rev-vdW-DF2 run on dissociation of adsorbed N2H4 into 2 adsorbed NH2 on Ru(0001) at an O precoverage of 5.9 nm⁻², supercell area of 1.02 nm² (remark: not checked against measurements) finished: reaction energy for separately adsorbed reactants and products = -1.06 eV
LAK with a full core hole on r2SCAN geometries run on amorphous indium gallium oxide with an atomic In:Ga ratio of 3:1, O atom (neighbours In at 2.03 Å (which has 6 O), In at 2.09 Å (5 O), In at 2.16 Å (6 O)), no defects, quench #7, broadening = 1 eV, energy calibrated to expt. ZnO peak (remark: not checked against measurements; a learned potential made the glass) finished: absolute height of the 1st of 3 peaks in the oxygen K-edge absorption spectrum = 1.12 Mb, σ_peak (O K-edge, 2nd of 3 peaks) = 0.73 Mb, photoabsorption cross-section σ at the 3rd of 3 O K-edge peaks = 0.43 Mb
PW6B95-D3(BJ)//ωB97X-D3(BJ) run on protonolysis reaction Zr(CH3O)Cl3(g) + CH3OH(g) → Zr(CH3O)2Cl2(g) + HCl(g) (remark: the same calculation in ωB97M-V missed its lab check on activation energies; the saddle lies below the separated products) finished: enthalpic barrier at 298 K from infinitely separated reactants along the singlet reaction path = 8.7 kJ/mol
HSE06 on r2SCAN geometries run on amorphous indium zinc oxide with an atomic In:Zn ratio of 1:5, In atom (bonded to 5 O; 3.64 Å from the defect) at an O vacancy (charge 0; the missing O was bonded to 1 In and 3 Zn; nearest metals Zn at 1.7 Å, Zn at 1.7 Å, Zn at 1.7 Å, In at 2.5 Å and In at 3.4 Å) (remark: such values missed their lab check, which had only other elements; a learned potential made the glass) finished: ¹¹⁵In quadrupolar coupling constant C_Q = -309 MHz
r2SCAN run on interstitial H at the coherent interface of C54 TiSi2(001) with O-terminated α-quartz SiO2(0001), one solute per 0.59 nm² of interface, 1:1 surface-cell match, rotation angle 0.1°, SiO2 under -2.9% and -3.4% in-plane strain, a shortest, c longest (remark: this method missed its lab check; an idealized interface, with no sites tried inside the SiO2; the fracture surfaces are metastable; the host has moments that may be an artifact; the conductor would break within itself first; the bare oxygen-rich face may have a lower form) finished: solute-induced change in the work of separation per solute atom in the Rice-Wang model, solute on the TiSi2 side after fracture (negative = embrittling) = -1.02 eV, ΔW_sep (solute on the TiSi2 fracture surface) = -0.28 J/m^2
r2SCAN+rVV10 run on a-SiO2 after densification, reaction Si-O + NH3 → Si-NH2 + H-O of one molecule with one Si-O bond, precursor state, intact molecule beside a representative 1.62 Å bond in a 137° Si–O–Si bridge, target Si bound to 4 O, departing O to 2 Si (remark: the glass is a bond-switching model; other bonds change too) finished: Si···O separation of the attacked centre and the leaving atom = 1.62 angstrom, distance of the molecule's nitrogen atom from the attacked silicon atom = 3.69 angstrom, distance between the N of the molecule and the transferred H = 1.02 angstrom, O(leaving)–H(transferred) distance = 4.44 angstrom
r2SCAN run on MoSi2 (I4/mmm), Nb migration by the vacancy mechanism, on Mo's site, paired with a vacancy of Mo (remark: not checked against measurements; a structure wasn't relaxed in its final electronic state; an upper bound; activation energies built on it missed their lab check) finished: in-plane migration barrier, (001) plane = 6.37 eV, upper bound on the barrier to 3D long-range migration, Em = 9.07 eV, highest saddle-point energy for solute jumps, relative to the most stable solute–vacancy pair = 5.67 eV
harmonic transition-state theory on r2SCAN+rVV10//rev-vdW-DF2 run on the reaction Rh(C2H4)2(acac)* → Rh(CH3C(O)CHC(CH2)O)(C2H4)2* + H* on Rh(111) precovered with 11.4 Al per nm², 1.57 nm² cell, acac: acetylacetonate (remark: the same calculation in rev-vdW-DF2 missed its lab check on clean surfaces' barriers; the layer has a lower arrangement that the search missed; the barrier may be far too high, as the path may not begin at the reactant's lowest pose; the surface itself rearranges; the search may have missed a lower arrangement of the layer; the slab's lower magnetic state isn't used; may be too fast, as any rise to the separated fragments isn't counted) finished: log10 of the reactive sticking probability at 300 °C = 0.0
r2SCAN ΔSCF on HSE06 geometries run on nitrided SiO2 layer on the basal faces of 4H-SiC, C atom (bonded to 1 H at 1.09 Å and 3 Si at 1.99 to 2.02 Å; 2.9 Å from the defect's centre; 0.9 Å into the amorphous SiO2 from the interface at the Si face (0001) of 4H-SiC) at interstitial H (charge -1; 0.7 Å into the amorphous SiO2 from the interface at the Si face (0001) of 4H-SiC) in a stack (remark: atoms' shifts narrowly missed their lab check; one small model of the interface) finished: ΔBE (C 1s, same atom, with defect minus without) = -1.19 eV
r2SCAN+rVV10 run on clean W(110) surface, band of the antisymmetric W-O stretch of O bonded to three W (2 modes per cell) at the reacting site after the step MoO2Cl2 → MoOCl2* + O*, 1.1 nm² surface cell (remark: such values missed their lab check in r2SCAN+rVV10; the product may have lower forms) finished: mean harmonic wavenumber weighted by IR intensity = 383 1/cm
PBEsol on HSE06 geometries run on ordered Hf0.5Zr0.5O2 (Pc, monoclinic), Hf-site Ta, polar orthorhombic phase, Hf and Zr in alternate (001) planes, charge -1, spin 1, about C1 symmetry, nucleus: Ta with 7 O at 2.11 to 2.30 Å, part of the defect and with the most spin (remark: transition-metal guests' couplings missed their lab check; much of the isotropic part may be the PAW potential's error; the PAW potential made test molecules' isotropic parts too large; the orbital term is left out, and may be large; the isotropic part lacks core polarization) finished: isotropic hyperfine interaction parameter for tantalum-181 = -233 MHz
TASK run on Ga on As's site near the interface of pseudomorphic In0.5Ga0.5As on InP(001), 1.0 Å into the In0.5Ga0.5As from interface 1, at a site bonded to 1 Ga + 3 In (remark: one site in one model; the same calculation in HSE06 missed its lab check) finished: thermodynamic charge transition level ε(-1/-2) referenced to the In0.5Ga0.5As valence band maximum = 0.79 eV